Simulation summary

Task: estimate the GGA-PBEsol result for L10 titanium aluminide.
Answer: a-axis lattice constant 2.796 Å and cell parameter along the c axis 4.037 Å
In experiments on TiAl (tetragonal P4/mmm), a = 2.826, c = 4.074 Å (phase in multiphase Dy-doped Ti-Al alloy, XRD Rietveld refinement).

Q: What does GGA-PBEsol give for the point defect C_N (site 6 of 8) in GeN₈Si₅ in Pm (substituted fraction x = 1/16)?
A: The a-axis lattice constant is 7.740 Å, the unit-cell parameter b is 2.958 Å, the cell parameter along the c axis is 7.722 Å, the average distance from the impurity site to the 3 nearest atoms is 1.806 Å and the volume change per atom is 1.302 %.